* molybdenum diffusion in bulk face-centered cubic iridium: DFT-PBEsol (remark: the same calculation in r2SCAN missed its lab check) activation energy for migration of the Mo–vacancy pair on Ir sites 3.13 eV